Crystal, Symmetry, Case, Theory, Remark, Result
tetragonal BaSr2Ca3, No. 123, -, r²SCAN, -, density of states within about 0.2 eV of the Fermi level 1.424 states/eV per atom
VRh, P4/mmm, "+2% uniaxial strain along [100], other dimensions held", TASK, -, density of states within about 0.2 eV of the Fermi level 1.043 states/eV per atom; mean Fermi velocity 4.524 10⁵ m/s
orthorhombic Ti5NbC2As2, No. 38, -, PBEsol, -, density of states within about 0.2 eV of the Fermi level 0.417 states/eV per atom
tetragonal Ni5CuAl4, No. 123, -, r²SCAN, doubtful, density of states within about 0.2 eV of the Fermi level 0.480 states/eV per atom
Nb2AlC MAX phase, No. 194, "+3.6% [11-20] uniaxial strain, lateral dimensions fixed", r²SCAN, -, "density of states within about 0.2 eV of the Fermi level 0.392 states/eV per atom; energy relative to the unstrained cell 17.50 meV/atom; uniaxial stress, positive in tension 10.29 GPa"
monoclinic Co3PdNi4, No. 12, under an applied pressure of 10 GPa, PBEsol, -, density of states within about 0.2 eV of the Fermi level 1.082 states/eV per atom; spin polarisation near the Fermi level -70.76 %; largest spin moment on one atom 1.684 μB
tetragonal V3Ta2Al, No. 123, -, SOGGA, -, density of states within about 0.2 eV of the Fermi level 1.003 states/eV per atom
InGa2, I4/mmm, -, BEEF-vdW, -, density of states within about 0.2 eV of the Fermi level 0.448 states/eV per atom; mean Fermi velocity 12.24 10⁵ m/s
hexagonal Cd3PdGa3Sn2, No. 189, -, mBEEF, doubtful, density of states within about 0.2 eV of the Fermi level 0.359 states/eV per atom
orthorhombic CrTiBr5, No. 71, -, r²SCAN, -, density of states within about 0.2 eV of the Fermi level 0.466 states/eV per atom; spin polarisation near the Fermi level 100 %
tetragonal CrCu2ZnN, No. 123, biaxially strained by -1.5% in the (001) plane, PBEsol, -, density of states within about 0.2 eV of the Fermi level 0.503 states/eV per atom; spin polarisation near the Fermi level 30.28 %; largest spin moment on one atom 1.330 μB; magnetocrystalline anisotropy (positive for an easy axis) -0.024 meV/atom; magnetocrystalline anisotropy per volume (positive for an easy axis) -0.350 MJ/m³; orbital moment of the most magnetic element -0.009 μB
trigonal Fe3Co4Sn2, No. 164, lattice fixed to that of Fe3Co4Ge2, HSE06, -, density of states within about 0.2 eV of the Fermi level 0.189 states/eV per atom; spin polarisation near the Fermi level -2.34 %; largest spin moment on one atom 3.344 μB
MoNi3, Pmmn, -, r²SCAN, -, density of states within about 0.2 eV of the Fermi level 0.747 states/eV per atom
tetragonal HfZrGeO6, No. 107, -, PBEsol, -, density of states within about 0.2 eV of the Fermi level 0.051 states/eV per atom
Ag2Au6GaSb, C2, -, PBEsol, -, density of states within about 0.2 eV of the Fermi level 0.287 states/eV per atom
monoclinic VO2, No. 12, -, r²SCAN, -, density of states within about 0.2 eV of the Fermi level 0.342 states/eV per atom; spin polarisation near the Fermi level 100 %; shear modulus (Hill average) 70.19 GPa; Young's modulus (Hill average) 183.2 GPa; largest spin moment on one atom 1.238 μB; Poisson's ratio (Hill average) 0.305